a free-standing (111) film of 4 cation layers cut from monoclinic (P21/c) HfO2, bare; r²SCAN+rVV10 (remark: this method missed its lab check); expansion (+) or contraction (−) of the 1–2 cation layer spacing relative to bulk (numbering starts at the outermost layer, both faces averaged): -0.2 %; expansion (+) or contraction (−) of the 2–3 cation layer spacing relative to bulk (numbering starts at the outermost layer, both faces averaged): 0.3 %
a free-standing (111) film of 3 cation layers cut from polar orthorhombic (Pca21) Hf0.5Zr0.5O2, polar axis c, Hf and Zr in alternate planes, with 1 × (F⁻ added on the positive face and O replaced by F on the negative face) per 45 Å² cell; r²SCAN+rVV10 (remark: not checked against measurements); (d_1,2 − d_bulk)/d_bulk for cation planes numbered from the +P face: 0.3 %; (d_2,3 − d_bulk)/d_bulk for cation planes numbered from the +P face: -0.5 %